DFT results

We ran SOGGA on Al<sub>11</sub>InSb<sub>12</sub> (Cm) (remark: doubtful: it includes the strain energy of another functional's geometry) and found that its formation energy is 0.04 eV/atom.

When Rb3TlTa2S2Br10 (Pmm2) is calculated with PET-MAD-S 1.6 (machine-learned potential), the volume is 31.9 Å³/atom.